Calculated properties

When interstitial Pt in ScAl7N8 (Cm) (an ordered alloy) is calculated with DD-RSH-CAM (remark: this charge state isn't settled), the nearest-neighbour distance d_NN of Pt (neighbour: N), charge +4 is 2.01 angstrom, the nearest-neighbour distance d_NN of Pt (neighbour: N), charge +1 is 1.88 angstrom, the nearest-neighbour distance d_NN of Pt (neighbour: N), charge 0 is 1.99 angstrom and the nearest-neighbour distance d_NN of Pt (neighbour: N), charge -2 is 2.13 angstrom.